crystal, symmetry, system, theory, remark, result, measured
LaO, I-43m, -, r²SCAN+D3(BJ)-ATM, -, formation enthalpy -3.00 eV per atom, -
trigonal Sn7Ti10, P-31m, "Sc_Ti (14-fold site), substitution level 1/20", PET-OMAD-S (machine-learned potential), -, substitution energy E_sub -0.04 eV, -
tetragonal CrMo3Nb4, P4/mmm, "Zr_Nb (8-fold site), substitution level 1/16", DFT (PBEsol), -, DOS within ~0.4 eV of E_F 0.827 states/eV per atom, -
Zr5MnSb2, I4/mcm, -, MS-PBEl, -, total magnetic moment per atom 0.19 Bohr magnetons per atom, -
CsCl-type AuTm, -, -, PBEsol+U, -, total magnetic moment per atom 0.72 Bohr magnetons per atom, -
FeCo2S4, I41/amd, "neutral Co vacancy, 28-atom cell, from the pure elements", rMS-RPBEl, doubtful: it includes the strain energy of another functional's geometry, E_form 1.73 eV, -
trigonal AuPd3YB, P-31m, "neutral B_i, pure-element reservoirs, 36-atom supercell", DFT (PBEsol), -, E_form 1.80 eV, -
monoclinic BiYO4, P2/c, -, HISS, -, calculated smallest valence-to-conduction band gap at the same k-point 2.985 eV; hole eff. mass (directional harmonic avg.) 2.527 m0, -
monoclinic Zn3Pd2Sr2, C2/m, "neutral B_i, pure-element reservoirs, 28-atom supercell", r²SCAN+D3(BJ), -, E_form 1.63 eV, -
monoclinic Al5Mo, C2/c, "Sb_Mo, substitution level 1/6", hybrid DFT (HSE06), -, DOS within ~0.4 eV of E_F 0.303 states/eV per atom, -
monoclinic ZnTa2Br2Cl4, C2/m, -, r²SCAN+D3(BJ), "doubtful: the average over energy may be far from the value at the Fermi level itself, and can even change the other way", DOS within ~0.4 eV of E_F 0.243 states/eV per atom, -
tetragonal Pt3Mo, P4/mmm, "neutral V_Pt (next to 12 Pt), 36-site supercell", r²SCAN+SOC, -, DOS within ~0.4 eV of E_F 0.840 states/eV per atom, -
monoclinic Al2GaInP2SbAs, Cm, -, PET-OMat-S+D3(BJ) (machine-learned potential), -, formation enthalpy -0.23 eV per atom, -
trigonal Al3In3NP5, P3m1, -, GFN1-xTB (tight binding), -, stiffness matrix element C44 23.04 GPa; ν_H 0.322; Vickers hardness predicted by an empirical model 4.250 GPa, -
Ni4Pt5, -, "(001) slab, ~8 Å slab cut parallel to {210} of the cubic parent structure, with Cu occupying the outermost Ni sites", DFT (r2SCAN), doubtful, vacuum work function 4.85 eV, -
trigonal PdPtTe3Se, P3m1, -, r²SCAN+D3(BJ), -, cell volume per atom 23.3 Å³ per atom, -
triclinic CuCa4, P-1, "Ag_Cu, substitution level 1/6", r²SCAN+SOC, doubtful: it includes the strain energy of another functional's geometry, substitution energy E_sub -0.48 eV, -
orthorhombic Mo2WNbSi2Ge6, Imm2, -, DFT (PBEsol), -, cell volume per atom 14.7 Å³ per atom, -
monoclinic Pt3SnSe8, P2/m, "neutral V_Pt (site 2 of 3), pure-element reservoirs, 24-atom supercell", BEEF-vdW, doubtful: it includes the strain energy of another functional's geometry, E_form 2.99 eV, -
cubic RuOsTiSi, F-43m, -, optB86b-vdW, doubtful: it includes the strain energy of another functional's geometry, alloy formation enthalpy from the Fm-3m parent compounds TiRu2Si and TiOs2Si -2.912 meV/atom, -
La2O3, R-3c, "(0001) surface, 7.7 Å film", DFT (r2SCAN), -, electron affinity χ 0.62 eV, La2O3 (P-3m1): electron affinity = 1.9 eV
orthorhombic Zn6Mg2SeS3Te4, Fmm2, -, SevenNet-l3i5 (machine-learned potential), -, transverse wave speed c_T in a polycrystalline solid 2.097 km s⁻¹; Θ_D (elastic) 236.1 K, -
trigonal FeRbS2O8, P-3, "neutral V_O (4-fold site), pure-element reservoirs, 36-atom supercell", DFT (PBEsol), not the ground state, E_form 2.60 eV, -
(010)-oriented monoclinic Y2MgTe4 surface, C2/m, 10.6 Å thick film, hybrid DFT (HSE06), -, average nearest-neighbour interatomic distance 2.898 angstrom; separation of the film's two opposite outermost atomic planes 9.498 angstrom; shortest interatomic distance 2.775 angstrom, -